Q: What does LAK on r²SCAN geometries give for an H atom (neighbours Zn at 1.68 Å (which has 3 O), Zn at 1.69 Å (3 O); nearest O at 2.70 and 2.91 Å) at an O vacancy holding two H (charge +2; as one H on metal and a hydroxyl; the missing O was bonded to 4 Zn; nearest metals Zn at 1.8 Å, Zn at 1.9 Å, Zn at 2.1 Å, Zn at 2.4 Å and Zn at 3.4 Å) in amorphous gallium zinc oxide with an atomic Ga:Zn ratio of 1:2 (remark: such values missed their lab check, which had only other elements; a learned potential made the glass)?
A: The ²H C_Q is 0.052 MHz and the asymmetry parameter η of the electric field gradient tensor is 0.70.

Task: estimate the HSE06 on r²SCAN geometries result for an H atom (neighbours Zn at 1.70 Å (which has 3 O), In at 1.93 Å (4 O); nearest O at 2.88 and 2.98 Å) at an O vacancy holding one H (charge +1; as H on metal; the missing O was bonded to 1 In and 2 Zn; nearest metals Zn at 1.9 Å, In at 1.9 Å, Zn at 2.4 Å, In at 3.4 Å and In at 3.5 Å) in amorphous indium zinc oxide with an atomic In:Zn ratio of 2:1 (remark: such values missed their lab check, which had only other elements; a learned potential made the glass).
Answer: ²H C_Q 0.071 MHz and asymmetry parameter η of the electric field gradient tensor 0.11

Task: estimate the LAK on r²SCAN geometries result for an H atom (neighbours Zn at 1.62 Å (which has 4 O), In at 1.82 Å (4 O); nearest O at 2.58 and 2.59 Å) at an O vacancy holding two H (charge 0; as two H on metals; the missing O was bonded to 1 In and 3 Zn; nearest metals Zn at 1.8 Å, In at 1.8 Å, Zn at 2.2 Å, Zn at 2.7 Å and In at 3.2 Å) in amorphous In-Zn oxide (In:Zn = 1:2) (remark: such values missed their lab check, which had only other elements; a learned potential made the glass).
Answer: ²H C_Q 0.098 MHz and asymmetry parameter η of the electric field gradient tensor 0.09

Q: What does r2SCAN meta-GGA give for an H atom (of a hydroxyl; nearest O at 0.990 and 1.90 Å; its O has Ga at 1.95 Å (which has 4 O), In at 2.20 Å (5 O), In at 2.35 Å (6 O)) at interstitial H (charge +1; as a hydroxyl; nearest metals Ga at 2.4 Å, In at 2.5 Å, In at 2.8 Å, In at 2.9 Å and In at 3.0 Å) in amorphous InGaZnO_x (In/Ga/Zn molar ratio 3/2/1) (remark: such values missed their lab check, which had only other elements; a learned potential made the glass)?
A: The ²H C_Q is 0.224 MHz and the asymmetry parameter η of the electric field gradient tensor is 0.07.

Q: What does r2SCAN meta-GGA give for an H atom (neighbours Zn at 1.61 Å (which has 3 O), Zn at 1.68 Å (3 O), Zn at 2.13 Å (5 O); nearest O at 2.50 and 2.54 Å) at an O vacancy with one H 4.0 Å away (charge -1; as H on metal; the missing O was bonded to 4 Zn; the metals nearest to the vacant site are In at 1.9 Å, Zn at 2.0 Å, Zn at 2.0 Å, Zn at 2.0 Å and In at 3.2 Å) in amorphous In-Zn oxide (In:Zn = 1:5) (remark: such values missed their lab check, which had only other elements; a learned potential made the glass; it may ionize in a larger cell; metals trap two of the electrons, and in HSE06 such forms are almost never as stable as charge +1)?
A: The ²H C_Q is 0.088 MHz and the asymmetry parameter η of the electric field gradient tensor is 0.28.

Task: estimate the LAK on r²SCAN geometries result for an H atom (neighbours In at 1.85 Å (which has 5 O), In at 1.88 Å (5 O); nearest O at 2.62 and 2.67 Å) at interstitial H (charge -1; as H on metal; nearest metals In at 1.9 Å, In at 1.9 Å, In at 3.1 Å, In at 3.3 Å and Zn at 3.4 Å) in amorphous indium zinc oxide with an atomic In:Zn ratio of 5:1 (remark: such values missed their lab check, which had only other elements; a learned potential made the glass; usually not the lowest form at this charge).
Answer: ²H C_Q 0.069 MHz and asymmetry parameter η of the electric field gradient tensor 0.20

Q: What does LAK on r²SCAN geometries give for an H atom (neighbours In at 1.80 Å (which has 5 O), In at 2.18 Å (5 O); nearest O at 2.56 and 2.65 Å) at interstitial H (charge -1; as H on metal; nearest metals In at 1.8 Å, In at 2.2 Å, In at 2.8 Å, Ga at 3.6 Å and In at 3.6 Å) in amorphous InGaZnO_x (In/Ga/Zn molar ratio 3/1/1) (remark: such values missed their lab check, which had only other elements; a learned potential made the glass; the structure isn't a minimum in HSE06; usually not the lowest form at this charge; includes a lasting rearrangement of the glass)?
A: The ²H C_Q is 0.048 MHz and the asymmetry parameter η of the electric field gradient tensor is 0.60.

Q: What does HSE06 on r²SCAN geometries give for an H atom (neighbours In at 1.70 Å (which has 4 O), In at 2.03 Å (4 O); nearest O at 2.30 and 2.52 Å) at an O vacancy with one H 2.3 Å away (charge -1; as H on metal; the missing O was bonded to 4 In; the metals nearest to the vacant site are Ga at 1.6 Å, In at 2.2 Å, In at 2.3 Å, In at 2.6 Å and In at 3.7 Å) in amorphous indium gallium oxide with an atomic In:Ga ratio of 3:1 (remark: such values missed their lab check, which had only other elements; a learned potential made the glass; it may ionize in a larger cell; metals trap two of the electrons, and in HSE06 such forms are almost never as stable as charge +1)?
A: The ²H C_Q is 0.085 MHz and the asymmetry parameter η of the electric field gradient tensor is 0.15.

Q: What does r2SCAN meta-GGA give for an H atom (neighbours Zn at 1.63 Å (which has 3 O), Zn at 1.73 Å (3 O); nearest O at 2.74 and 2.84 Å) at an O vacancy holding one H (charge +1; as H on metal; the missing O was bonded to 1 Ga and 3 Zn; nearest metals Zn at 1.9 Å, Zn at 1.9 Å, Ga at 2.4 Å, Zn at 3.0 Å and Ga at 3.4 Å) in amorphous InGaZnO_x (In/Ga/Zn molar ratio 1/3/2) (remark: such values missed their lab check, which had only other elements; a learned potential made the glass; the sign means little, as η is near 1)?
A: The ²H C_Q is 0.043 MHz and the asymmetry parameter η of the electric field gradient tensor is 0.97.

Task: estimate the LAK on r²SCAN geometries result for an H atom (of a hydroxyl; nearest O at 0.967 and 2.56 Å; its O has Zn at 2.05 Å (which has 4 O), Zn at 2.13 Å (4 O), In at 2.29 Å (6 O)) at interstitial H (charge -1; as a hydroxyl; nearest metals Zn at 2.5 Å, Zn at 2.6 Å, In at 2.8 Å, Ga at 3.0 Å and In at 3.2 Å) in amorphous InGaZnO_x (In/Ga/Zn molar ratio 2/1/3) (remark: such values missed their lab check, which had only other elements; a learned potential made the glass; it may ionize in a larger cell; metals trap two of the electrons, and in HSE06 such forms are almost never as stable as charge +1; includes a lasting rearrangement of the glass).
Answer: ²H C_Q 0.303 MHz and asymmetry parameter η of the electric field gradient tensor 0.04

Q: What does LAK on r²SCAN geometries give for an H atom (of a hydroxyl; nearest O at 1.032 and 1.50 Å; its O has Ga at 1.87 Å (which has 4 O), In at 2.26 Å (5 O), In at 2.45 Å (5 O)) at interstitial H (charge -1; as a hydroxyl; nearest metals Ga at 2.3 Å, Ga at 2.4 Å, In at 2.7 Å, In at 2.8 Å and In at 3.0 Å) in amorphous In-Ga-Zn oxide (In:Ga:Zn = 2:3:1) (remark: such values missed their lab check, which had only other elements; a learned potential made the glass; metals trap two of the electrons, and in HSE06 such forms are almost never as stable as charge +1; includes a lasting rearrangement of the glass)?
A: The ²H C_Q is 0.124 MHz and the asymmetry parameter η of the electric field gradient tensor is 0.08.

Task: estimate the HSE06 on r²SCAN geometries result for an H atom (neighbours Ga at 1.62 Å (which has 3 O), Zn at 1.90 Å (3 O); nearest O at 2.74 and 2.78 Å) at an O vacancy holding two H (charge +2; as one H on metal and a hydroxyl; the missing O was bonded to 2 Ga and 1 Zn; nearest metals Ga at 1.7 Å, Zn at 2.0 Å, Ga at 2.9 Å, Zn at 3.0 Å and Ga at 3.3 Å) in amorphous gallium zinc oxide with an atomic Ga:Zn ratio of 1:5 (remark: such values missed their lab check, which had only other elements; a learned potential made the glass).
Answer: ²H C_Q 0.063 MHz and asymmetry parameter η of the electric field gradient tensor 0.33

Q: What does r2SCAN meta-GGA give for an H atom (of a hydroxyl; nearest O at 0.976 and 1.94 Å; its O has Ga at 1.96 Å (which has 5 O), Zn at 2.00 Å (4 O)) at interstitial H (charge +1; as a hydroxyl; nearest metals Ga at 2.4 Å, Zn at 2.6 Å, Zn at 2.6 Å, Ga at 2.8 Å and Zn at 3.1 Å) in amorphous In-Ga-Zn oxide (In:Ga:Zn = 1:3:6) (remark: such values missed their lab check, which had only other elements; a learned potential made the glass)?
A: The ²H C_Q is 0.264 MHz and the asymmetry parameter η of the electric field gradient tensor is 0.03.

Task: estimate the HSE06 on r²SCAN geometries result for an H atom (of a hydroxyl; nearest O at 0.966 and 2.19 Å; its O has Ga at 1.88 Å (which has 5 O), Zn at 2.09 Å (5 O)) at interstitial H (charge -1; as a hydroxyl; nearest metals Ga at 2.4 Å, Zn at 2.7 Å, Ga at 2.7 Å, Ga at 3.0 Å and Zn at 3.1 Å) in amorphous gallium zinc oxide with an atomic Ga:Zn ratio of 2:1 (remark: such values missed their lab check, which had only other elements; a learned potential made the glass; metals trap two of the electrons).
Answer: ²H C_Q 0.298 MHz and asymmetry parameter η of the electric field gradient tensor 0.03

Task: estimate the LAK on r²SCAN geometries result for an H atom (of a hydroxyl; nearest O at 0.984 and 1.83 Å; its O has Ga at 1.89 Å (which has 5 O), Ga at 1.94 Å (4 O)) at an O vacancy holding two H (charge +2; as one H on metal and a hydroxyl; the missing O was bonded to 3 Ga; nearest metals Ga at 2.0 Å, Ga at 2.1 Å, Ga at 2.3 Å, Ga at 2.8 Å and Ga at 3.1 Å) in amorphous indium gallium oxide with an atomic In:Ga ratio of 1:2 (remark: such values missed their lab check, which had only other elements; a learned potential made the glass).
Answer: ²H C_Q 0.235 MHz and asymmetry parameter η of the electric field gradient tensor 0.11

Task: estimate the HSE06 on r²SCAN geometries result for an H atom (neighbours In at 1.81 Å (which has 4 O), In at 2.04 Å (5 O); nearest O at 2.36 and 2.86 Å; H at 2.17 Å) at an O vacancy holding two H (charge 0; as two H on metals; the missing O was bonded to 2 In and 2 Ga; nearest metals In at 1.9 Å, Ga at 2.1 Å, In at 2.1 Å, Ga at 2.9 Å and Ga at 3.4 Å) in amorphous indium gallium oxide with an atomic In:Ga ratio of 2:1 (remark: such values missed their lab check, which had only other elements; a learned potential made the glass; includes a lasting rearrangement of the glass).
Answer: ²H C_Q 0.064 MHz and asymmetry parameter η of the electric field gradient tensor 0.10

Q: What does r2SCAN meta-GGA give for an H atom (neighbours Zn at 1.60 Å (which has 3 O), Zn at 1.77 Å (3 O); nearest O at 2.62 and 2.81 Å) at interstitial H (charge -1; as H on metal; nearest metals Zn at 1.6 Å, Zn at 1.8 Å, Zn at 2.9 Å, In at 3.3 Å and Ga at 3.5 Å) in amorphous InGaZnO_x (In/Ga/Zn molar ratio 1/2/1) (remark: such values missed their lab check, which had only other elements; a learned potential made the glass; usually not the lowest form at this charge; includes a lasting rearrangement of the glass)?
A: The ²H C_Q is 0.074 MHz and the asymmetry parameter η of the electric field gradient tensor is 0.20.

Task: estimate the r2SCAN meta-GGA result for an H atom (of a hydroxyl; nearest O at 0.985 and 1.91 Å; its O has In at 2.17 Å (which has 5 O), Zn at 2.18 Å (5 O), In at 2.36 Å (5 O)) at interstitial H (charge -1; as a hydroxyl; nearest metals Zn at 2.5 Å, Zn at 2.5 Å, In at 2.6 Å, In at 2.9 Å and In at 3.1 Å) in amorphous indium zinc oxide with an atomic In:Zn ratio of 1:1 (remark: such values missed their lab check, which had only other elements; a learned potential made the glass; it may ionize in a larger cell; metals trap two of the electrons, and in HSE06 such forms are almost never as stable as charge +1; includes a lasting rearrangement of the glass).
Answer: ²H C_Q 0.239 MHz and asymmetry parameter η of the electric field gradient tensor 0.03

Q: What does HSE06 on r²SCAN geometries give for an H atom (neighbours In at 1.75 Å (which has 4 O), In at 2.19 Å (3 O); nearest O at 2.45 and 2.54 Å) at an O vacancy holding one H (charge -1; as H on metal; the missing O was bonded to 4 In; nearest metals In at 1.6 Å, In at 2.0 Å, In at 2.3 Å, In at 2.7 Å and In at 3.8 Å) in amorphous InGaZnO_x (In/Ga/Zn molar ratio 4/1/1) (remark: such values missed their lab check, which had only other elements; a learned potential made the glass; it may ionize in a larger cell; metals trap two of the electrons, and in HSE06 such forms are almost never as stable as charge +1)?
A: The ²H C_Q is 0.064 MHz and the asymmetry parameter η of the electric field gradient tensor is 0.18.

Task: estimate the HSE06 on r²SCAN geometries result for an H atom (neighbours In at 1.76 Å (which has 4 O); nearest O at 2.65 and 2.79 Å) at an O vacancy holding one H (charge +1; as H on metal; the missing O was bonded to 2 In and 1 Zn; nearest metals In at 2.1 Å, Zn at 2.5 Å, Zn at 2.6 Å, In at 2.7 Å and Zn at 3.2 Å) in amorphous InGaZnO_x (In/Ga/Zn molar ratio 2/1/2) (remark: such values missed their lab check, which had only other elements; a learned potential made the glass).
Answer: ²H C_Q 0.054 MHz and asymmetry parameter η of the electric field gradient tensor 0.12

Task: estimate the HSE06 on r²SCAN geometries result for an H atom (neighbours In at 1.86 Å (which has 4 O), In at 2.06 Å (5 O); nearest O at 2.50 and 2.59 Å) at an O vacancy with one H 2.0 Å away (charge -1; as H on metal; the missing O was bonded to 1 In, 1 Ga and 1 Zn; the metals nearest to the vacant site are Zn at 1.6 Å, Ga at 1.7 Å, In at 2.3 Å, Zn at 3.4 Å and In at 3.4 Å) in amorphous InGaZnO_x (In/Ga/Zn molar ratio 5/1/6) (remark: such values missed their lab check, which had only other elements; a learned potential made the glass; it may ionize in a larger cell; metals trap two of the electrons, and in HSE06 such forms are almost never as stable as charge +1).
Answer: ²H C_Q 0.059 MHz and asymmetry parameter η of the electric field gradient tensor 0.13

Task: estimate the LAK on r²SCAN geometries result for an H atom (of a hydroxyl; nearest O at 0.966 and 2.74 Å; its O has Ga at 1.88 Å (which has 4 O), Zn at 2.00 Å (5 O)) at interstitial H (charge +1; as a hydroxyl; nearest metals Ga at 2.4 Å, Zn at 2.4 Å, Ga at 3.0 Å, Zn at 3.1 Å and Zn at 3.5 Å) in amorphous Ga-Zn oxide (Ga:Zn = 1:1) (remark: such values missed their lab check, which had only other elements; a learned potential made the glass).
Answer: ²H C_Q 0.306 MHz and asymmetry parameter η of the electric field gradient tensor 0.06

Task: estimate the r2SCAN meta-GGA result for an H atom (of a hydroxyl; nearest O at 1.009 and 1.60 Å; its O has Ga at 1.87 Å (which has 4 O), Ga at 1.91 Å (4 O)) at interstitial H (charge +1; as a hydroxyl; nearest metals Ga at 2.4 Å, Ga at 2.5 Å, Ga at 2.5 Å, Zn at 3.0 Å and Ga at 3.1 Å) in amorphous Ga-Zn oxide (Ga:Zn = 5:1) (remark: such values missed their lab check, which had only other elements; a learned potential made the glass).
Answer: ²H C_Q 0.172 MHz and asymmetry parameter η of the electric field gradient tensor 0.07

Task: estimate the HSE06 on r²SCAN geometries result for an H atom (neighbours Zn at 1.67 Å (which has 3 O), In at 1.96 Å (5 O); nearest O at 2.42 and 2.65 Å) at an O vacancy holding one H (charge -1; as H on metal; the missing O was bonded to 1 In and 2 Zn; nearest metals Zn at 1.8 Å, In at 1.9 Å, Zn at 1.9 Å, In at 3.1 Å and Ga at 3.5 Å) in amorphous In-Ga-Zn oxide (In:Ga:Zn = 3:1:2) (remark: such values missed their lab check, which had only other elements; a learned potential made the glass; it may ionize in a larger cell; metals trap two of the electrons, and in HSE06 such forms are almost never as stable as charge +1; the sign means little, as η is near 1).
Answer: ²H C_Q 0.041 MHz and asymmetry parameter η of the electric field gradient tensor 0.85

Task: estimate the LAK on r²SCAN geometries result for an H atom (neighbours Zn at 1.60 Å (which has 3 O), Zn at 1.85 Å (4 O); nearest O at 2.58 and 2.74 Å) at an O vacancy holding two H (charge 0; as two H on metals; the missing O was bonded to 1 Ga and 2 Zn; nearest metals Ga at 1.9 Å, Zn at 1.9 Å, Zn at 2.1 Å, Zn at 3.1 Å and Ga at 3.3 Å) in amorphous InGaZnO_x (In/Ga/Zn molar ratio 1/1/2) (remark: such values missed their lab check, which had only other elements; a learned potential made the glass).
Answer: ²H C_Q 0.065 MHz and asymmetry parameter η of the electric field gradient tensor 0.37

Q: What does HSE06 on r²SCAN geometries give for an H atom (of a hydroxyl; nearest O at 0.983 and 1.95 Å; its O has Ga at 1.84 Å (which has 4 O), Zn at 2.02 Å (5 O)) at interstitial H (charge +1; as a hydroxyl; nearest metals Ga at 2.4 Å, Zn at 2.5 Å, In at 2.9 Å, Zn at 3.0 Å and Ga at 3.3 Å) in amorphous InGaZnO4 (cooled at 3 K/ps) (remark: such values missed their lab check, which had only other elements; a learned potential made the glass)?
A: The ²H C_Q is 0.238 MHz and the asymmetry parameter η of the electric field gradient tensor is 0.10.

Task: estimate the r2SCAN meta-GGA result for an H atom (neighbours Ga at 1.53 Å (which has 3 O); nearest O at 2.56 and 2.62 Å) at an O vacancy holding one H (charge -1; as H on metal; the missing O was bonded to 3 Ga; nearest metals Ga at 1.8 Å, Ga at 1.8 Å, Ga at 2.0 Å, Ga at 3.3 Å and Ga at 3.6 Å) in amorphous indium gallium oxide with an atomic In:Ga ratio of 1:5 (remark: such values missed their lab check, which had only other elements; a learned potential made the glass; metals trap two of the electrons, and in HSE06 such forms are almost never as stable as charge +1).
Answer: ²H C_Q 0.086 MHz and asymmetry parameter η of the electric field gradient tensor 0.05

Task: estimate the HSE06 on r²SCAN geometries result for an H atom (neighbours Ga at 1.60 Å (which has 3 O), Ga at 1.74 Å (4 O); nearest O at 2.27 and 2.65 Å) at an O vacancy holding two H (charge +2; as one H on metal and a hydroxyl; the missing O was bonded to 3 Ga; nearest metals Ga at 1.8 Å, Ga at 1.9 Å, Ga at 2.3 Å, Ga at 3.0 Å and Ga at 3.7 Å) in Ga2O3 in the amorphous state (remark: such values missed their lab check, which had only other elements; a learned potential made the glass).
Answer: ²H C_Q 0.100 MHz and asymmetry parameter η of the electric field gradient tensor 0.23

Q: What does r2SCAN meta-GGA give for an H atom (of a hydroxyl; nearest O at 0.973 and 2.18 Å; its O has In at 2.19 Å (which has 6 O), In at 2.27 Å (6 O), In at 2.29 Å (5 O)) at interstitial H (charge -1; as a hydroxyl; nearest metals In at 2.6 Å, In at 2.7 Å, In at 2.7 Å, In at 2.9 Å and In at 3.5 Å) in amorphous In2O3 (remark: such values missed their lab check, which had only other elements; a learned potential made the glass; it may ionize in a larger cell; metals trap two of the electrons, and in HSE06 such forms are almost never as stable as charge +1; includes a lasting rearrangement of the glass)?
A: The ²H C_Q is 0.275 MHz and the asymmetry parameter η of the electric field gradient tensor is 0.00.

Task: estimate the LAK on r²SCAN geometries result for an H atom (of a hydroxyl; nearest O at 0.975 and 2.02 Å; its O has Ga at 2.10 Å (which has 5 O), In at 2.19 Å (6 O), In at 2.28 Å (6 O)) at interstitial H (charge +1; as a hydroxyl; nearest metals In at 2.5 Å, Ga at 2.7 Å, In at 2.7 Å, In at 2.8 Å and Ga at 2.9 Å) in amorphous indium gallium oxide with an atomic In:Ga ratio of 1:1 (remark: such values missed their lab check, which had only other elements; a learned potential made the glass).
Answer: ²H C_Q 0.263 MHz and asymmetry parameter η of the electric field gradient tensor 0.01

Task: estimate the HSE06 on r²SCAN geometries result for an H atom (neighbours Ga at 1.61 Å (which has 3 O), Ga at 1.89 Å (4 O); nearest O at 2.35 and 2.60 Å) at an O vacancy holding one H (charge +1; as H on metal; the missing O was bonded to 2 Ga and 2 Zn; nearest metals Ga at 1.8 Å, Ga at 1.9 Å, Zn at 2.5 Å, Zn at 2.7 Å and Zn at 3.3 Å) in amorphous InGaZnO_x (In/Ga/Zn molar ratio 1/1/4) (remark: such values missed their lab check, which had only other elements; a learned potential made the glass; includes a lasting rearrangement of the glass).
Answer: ²H C_Q 0.082 MHz and asymmetry parameter η of the electric field gradient tensor 0.15

Task: estimate the HSE06 on r²SCAN geometries result for an H atom (neighbours In at 1.96 Å (which has 5 O), In at 1.96 Å (5 O); nearest O at 2.57 and 2.61 Å) at interstitial H (charge -1; as H on metal; nearest metals In at 2.0 Å, In at 2.0 Å, Zn at 2.6 Å, Zn at 3.0 Å and Ga at 3.2 Å) in amorphous InGaZnO_x (In/Ga/Zn molar ratio 5/1/3) (remark: such values missed their lab check, which had only other elements; a learned potential made the glass; usually not the lowest form at this charge).
Answer: ²H C_Q 0.050 MHz and asymmetry parameter η of the electric field gradient tensor 0.27